When Cu on Zn's site in zinc-blende ZnSe (F-43m) (in its lowest form at each charge) is calculated with HSE06 hybrid DFT (remark: not checked against measurements), the change in formation energy at a hydrostatic volume change of -1.5% (charge 0) is -20 meV, the change in formation energy at a hydrostatic volume change of +1.5% (charge 0) is 19 meV, the change in formation energy at -2% biaxial strain in the (001) plane in the most favourable orientation (charge 0) is -72 meV, the change in formation energy at +2% biaxial strain in the (001) plane in the most favourable orientation (charge 0) is -64 meV, the change in formation energy at -1% strain under uniaxial stress along [110] in the most favourable orientation (charge 0) is -25 meV and the change in formation energy at +1% strain under uniaxial stress along [110] in the most favourable orientation (charge 0) is -17 meV.

We ran HSE06 ΔSCF on r2SCAN+rVV10 geometries on a C atom (bonded to O and 2 C; one of 2 alike) of intact adsorbed acetylacetone (enol) on (001) facet of monoclinic-phase HfO₂, fluorinated to 7.6 bridging F per nm² (areal coverage of 0.95 per square nanometer) (remark: its lab check passed, but had no case like this; one of several forms of this termination; the surface is metastable, as it has a lower form; less sure, as electrons probably drifted into a level that the hole pulls down) and found that its core-level C 1s binding energy (from the vacuum level of the adsorbate-free surface, calibrated to one measured line) is 293.72 eV.

We ran HSE06 on r2SCAN geometries on an O atom (bonded to 1 Ga and 3 Zn; 3.46 Å from the defect) at interstitial H (charge -1; as a hydroxyl; nearest metals Ga at 2.4 Å, Zn at 2.4 Å, Zn at 2.5 Å, Zn at 2.6 Å and Zn at 2.7 Å) in gallium zinc oxide (amorphous, 1 Ga per 2 Zn) (remark: such values missed their lab check; a learned potential made the glass; metals trap two of the electrons, and in HSE06 such forms are almost never as stable as charge +1) and found that its quadrupole coupling C_Q of ¹⁷O is 1.99 MHz.

We ran HSE06 hybrid DFT on fluorine at the oxygen position adjacent to nitrogen at the oxygen position (F_O–N_O) in zircon (ZrSiO₄) (charge -1, spin 1/2, about Cs symmetry, nucleus: Zr with 7 O at 2.15 to 2.32 Å and 1 F at 2.26 Å, with the most spin) (remark: this charge is never the stable one) and found that its net spin on the atom (in its Voronoi cell) is 0.728 electrons, its net s spin on the atom (in its PAW sphere) is 0.067 electrons, its net p spin on the atom (in its PAW sphere) is -0.004 electrons, its net d spin on the atom (in its PAW sphere) is 0.584 electrons and its net f spin on the atom (in its PAW sphere) is 0.001 electrons.

We ran ωB97X-D3(BJ) on the formation of CH₃Si(CH₃)₂SiClF₂ from SiCl(CH₃)₃ and SiF₂ via gas-phase insertion and found that its Si-Cl distance (broken bond, in the product) is 3.61 Å, its Si-Cl Mayer bond order (broken bond, in the product) is 0.02, its Si-Si distance (new bond in the product) is 2.32 Å, its Si-Si Mayer bond order (new bond in the product) is 0.90, its Si-Cl distance (new bond in the product) is 2.05 Å and its Si-Cl Mayer bond order (new bond in the product) is 1.17.

We ran r2SCAN ΔSCF on aluminum at the gallium position adjacent to indium at the gallium position (Al_Ga–In_Ga) in wurtzite gallium mononitride (P6₃mc) (charge 0, atom: In with 4 N at 2.11 Å, part of the defect) (remark: such values missed their lab check, which had only other elements) and found that its core-level In 3d binding-energy shift (relative to In on Ga's site at charge 0) is 0.02 eV, its initial-state part of the In 3d shift (relative to In on Ga's site at charge 0) is 0.01 eV and its final-state (screening) part of the In 3d shift (relative to In on Ga's site at charge 0) is 0.01 eV.

When interstitial potassium (Kᵢ) in 3C-carborundum (in the most stable geometry along its diffusion pathway) is calculated with HSE06 hybrid DFT (remark: not checked against measurements), the lowest principal value of the elastic dipole (positive if it expands the crystal) (charge +1, Fermi level at the valence band top) is 11.2 eV, the middle principal value of the elastic dipole (positive if it expands the crystal) (charge +1, Fermi level at the valence band top) is 11.2 eV and the highest principal value of the elastic dipole (positive if it expands the crystal) (charge +1, Fermi level at the valence band top) is 62.5 eV.

When interstitial magnesium (Mgᵢ) in InAlP₂ (P4̄m2) is calculated with DD-RSH-CAM (remark: a further charge may be stable; a lower state may be missing; this method missed its lab check), the highest stable charge is 2 e.

When Al on Zr's site next to N on O's site in HfZrO4 (Pc) (polar orthorhombic phase, Hf and Zr in alternate (001) planes, charge +3, spin 1/2, on the O site with 1 Hf and 2 Zr at a mean 2.11 Å, about C1 symmetry, nucleus: Al with 4 O at 1.79 to 1.90 Å, 1 N at 1.94 Å, 1 Hf at 2.92 Å and 1 Zr at 2.92 Å, part of the defect, 1.94 Å from the atom with the most spin) is calculated with DD-PBE0 on HSE06 geometries, the quadrupole coupling eQVzz/h of ²⁷Al is 12.9 MHz and the net spin on the atom (in its Voronoi cell) is 0.017 electrons.

When an ordered alloy with Sn substituting for 1 of 8 Ga atoms in GaAs (gallium monoarsenide) (F4̄3m) (F4̄3m Ga₇SnAs₈ cell, zero net charge, [111] tensile loading, transverse and shear stresses relaxed) is calculated with r2SCAN meta-GGA, the true tensile stress (at 15% tensile strain) is 10.8 GPa, the true tensile stress (at 16.4% tensile strain) is 10.9 GPa, the true tensile stress (at 17.5% tensile strain) is 10.9 GPa, the true tensile stress (at 18.1% tensile strain) is 10.7 GPa, the true tensile stress (at 18.8% tensile strain) is 10.4 GPa and the true tensile stress (at 20% tensile strain) is 9.24 GPa.

When strontium at the zirconium position adjacent to an oxygen vacancy (Sr_Zr–V_O) in baddeleyite (zirconium(IV) oxide) (charge -1, spin 1/2, on the O site with 3 Zr at a mean 2.09 Å, about C1 symmetry, nucleus: O with 4 Zr at 2.17 to 2.33 Å, 2.18 Å from the atom with the most spin) is calculated with r2SCAN on HSE06 geometries (remark: in a test radical the isotropic part was over 25% off the all-electron value), the isotropic ¹⁷O hyperfine coupling a is -15.1 MHz and the axial ¹⁷O hyperfine coupling b (A∥ = a + 2b) is -4.94 MHz.

When gaseous Zr(SiMe3)(OMe)3 (name: trimethoxo(trimethylsilyl)zirconium) is calculated with G0W0@ωB97X-D3(BJ)//ωB97X-D3(BJ) (remark: not checked against measurements), the binding energy of occupied level 13 (counted from the highest, with levels of like energy grouped) is 21.4 eV, the binding energy of occupied level 14 (counted from the highest, with levels of like energy grouped) is 21.8 eV, the binding energy of occupied level 15 (counted from the highest, with levels of like energy grouped) is 22.2 eV, the binding energy of occupied level 16 (counted from the highest, with levels of like energy grouped) is 29.9 eV, the binding energy of occupied level 17 (counted from the highest, with levels of like energy grouped) is 36.2 eV and the binding energy of occupied level 18 (counted from the highest, with levels of like energy grouped) is 37.0 eV.

We ran DD-PBE0 on HSE06 geometries on a Tc-on-Ga substitution in cubic gallium(III) phosphide (charge -1, spin 1/2, about C3v symmetry, nucleus: P with 4 Ga at 2.35 to 2.37 Å, 6.02 Å from the atom with the most spin, mean of 3 alike) (remark: the isotropic part lacks core polarization) and found that its isotropic ³¹P hyperfine coupling a is 85.7 MHz and its axial ³¹P hyperfine coupling b (A∥ = a + 2b) is 5.41 MHz.

When chromium at the titanium position (Cr_Ti) in anatase titanium(IV) oxide (charge +2, spin 1, about Cs symmetry, nucleus: O with 1 Cr at 1.87 Å and 2 Ti at 2.00 to 2.01 Å, 1.87 Å from the atom with the most spin, mean of 2 alike) is calculated with HSE06 hybrid DFT (remark: a lower, rearranged state exists; the ground state is unsure), the isotropic ¹⁷O hyperfine coupling a is -5.18 MHz, the axial ¹⁷O hyperfine coupling b (A∥ = a + 2b) is -5.21 MHz, the quadrupole coupling eQVzz/h of ¹⁷O is -3.74 MHz, the field-gradient asymmetry η is 0.11, the net spin on the atom (in its Voronoi cell) is 0.072 electrons and the net s spin on the atom (in its PAW sphere) is 0.002 electrons.

We ran PBE0-D3(BJ)/SMD//B3LYP-D4 on Y–O bond cleavage by F⁻ in the yttrium silicate cluster model Y(OH)₂(H₂O)-OSi(OH)₃ in aqueous solution (3 additional explicit H₂O, etchant at 1 mol L⁻¹, path starting with binding of the new group at the metal center) (remark: this method missed its lab check; the change with temperature is unreliable; the metal has fewer neighbors than in many solids, so may react far more easily than its film; the metal may hold too few waters; ωB97M-V's barriers on metals are below measured ones; forms with a further bridge, which can be much lower, were left out) and found that its log10 of the Eyring rate per bond in s⁻¹ (80 °C, 1 mol/L of etchant) is 7.8.

When defect complex V_O + 2 H near the heterointerface of an amorphous Al₂O₃ film on amorphous SiO₂ (distance from interface 1 into the amorphous Al₂O₃: 5.2 Å) is calculated with r2SCAN meta-GGA (remark: one site in one model; a nearby site is lower; a lower state of another sort isn't counted; includes a wider rearrangement of the stack; a lower structure may be missing; not checked against measurements), the binding energy (positive if bound) relative to 2 free H atoms (charge +2 before and after) is 5.90 eV and the binding energy (positive if bound) relative to 2 free H atoms (Fermi level at mid-gap of amorphous Al2O3) is 5.90 eV.

We ran r2SCAN meta-GGA on an O atom (bonded to 2 Ga and 1 Zn; 1.86 Å from the defect) at interstitial H (charge +1; as a hydroxyl; nearest metals Zn at 2.4 Å, In at 2.5 Å, Zn at 2.5 Å, Ga at 2.6 Å and Zn at 2.7 Å) in amorphous phase of In-Ga-Zn-O with 3:2:1 cation stoichiometry (remark: such values missed their lab check; a learned potential made the glass) and found that its quadrupole coupling C_Q of ¹⁷O is 4.18 MHz and its field-gradient asymmetry η is 0.86.

We ran HISS + one-dimensional multiphonon theory with HSE06 coupling on carbon at the silicon position adjacent to a nitrogen vacancy (C_Si–V_N) in β-trisilicon tetranitride (3-fold Si-coordinated N site, mean distance 1.74 Å, total magnetic moment 1 μB for q = 0 and 0 μB for q = -1, metastable configuration for q = 0) (remark: from an extrapolated curve; other routes probably dominate; such values missed their lab check badly, and real capture can be far faster) and found that its direct multiphonon capture cross-section at 300 K (hole capture at charge -1) is 1.1e-23 cm².

We ran harmonic transition-state theory on r2SCAN+rVV10//rev-vdW-DF2 on (CH₃)₂NNH₂* → CH₃N(CH₂)NH₂* + H* on Rh(111) with 2.5 Me-amd per nm² (1.57 nm² cell, Me-amd: N,N'-dimethylacetamidinate) (remark: the same calculation in rev-vdW-DF2 missed its lab check on clean surfaces' barriers; any barrier to entering the layer is left out; the slab's lower magnetic state isn't used; may be too fast, as any rise to the separated fragments isn't counted) and found that its log10 of the reaction probability per collision from the gas (300 °C, if the layer doesn't block it) is 0.0.

We ran PBEsol ΔSCF on r2SCAN geometries on Y on La's site next to Zr on La's site in hexagonal La2O3 (P-3m1) (charge +1, on the O site with 4 La at 2.37 to 2.45 Å, atom: Zr with 6 O at 2.11 to 2.21 Å, part of the defect) (remark: such values missed their lab check, which had only other elements) and found that its core-level Zr 3d binding-energy shift (relative to Zr on La's site at charge +1) is -0.07 eV.

When Al(N(CH3)2)(EtCp) adsorbed on Al-terminated Ni2Al3(10-11) is calculated with optB88-vdW//rev-vdW-DF2 (remark: the same calculation in rev-vdW-DF2 missed its lab check), the formation energy (against Al(s), CH4(g), NH3(g) and H2(g)) is 6.06 eV.

We ran HSE06 on r2SCAN+rVV10 geometries on layered hexagonal (held flat) ZnO with Li on 4.17% of the cation sites and B on 4.17% of the cation sites (stress-free, one quasi-random Zn44Li2B2O48 cell) (remark: not checked against measurements) and found that its highest filled level relative to the wurtzite phase's (aligned at the anions) is -0.12 eV and its lowest empty level relative to the wurtzite phase's (aligned at the anions) is 0.01 eV.

When the reaction O-H* + O-Pd(acac)* → (O)2Pd* + Hacac (later ligand exchange; following O-H* + Pd(acac)2 → O-Pd(acac)* + Hacac; the grafted Pd is bonded to one O and one OH of the surface) on amorphous SiO2 with 4.1 OH per nm² (1.45 nm² cell) is calculated with HSE06-D3(BJ)//r2SCAN+rVV10 (remark: not checked against measurements; one patch of a glass that a learned potential made; the initial surface has a lower form), the reaction energy (to the separated products, at the best site found) is 2.73 eV.

We ran LAK on r2SCAN geometries on InSb (F-43m) with Ca replacing 3.12% of the In atoms (4.5×10²⁰ cm⁻³) (periodically repeated neutral impurity, at the pure host's r2SCAN+rVV10 lattice constants, SOC not included) (remark: the same calculation in HSE06 missed its lab check) and found that its rise of the absorption edge is 0.444 eV, its optical effective mass of the holes is 0.436 m_e and its unscreened plasma energy is 1.19 eV.